Computed values

With PBE, we obtain for a (10-11)-oriented surface of rhombohedral antimony (t_film = 14.4 Å) a workfunction of 4.47 eV. Measurements on Sb (rhombohedral, R-3m) find a work function of 4.6 eV. With vdW-DF-cx, we obtain for a (0001)-oriented surface of hcp copper (t_film = 12.6 Å) a workfunction of 4.91 eV. As measured, Cu (Fm-3m) has a work function of 4.48 eV. Calculations on the (11-20) surface of WC-type VN in P-6m2 (6.9 Å film) with PBE yield a workfunction of 4.09 eV. Experiment gives VN (Fm-3m) a work function of 3.56 eV. Calculations on a (101)-oriented surface of tetragonal cupric oxide (CuO) in #131 (t_film = 5.1 Å) with PBE yield a workfunction of 5.57 eV. Experiment gives CuO (C2/c) a work function of 5.34 eV (photoelectric threshold of semiconductor, surface possibly not fully clean).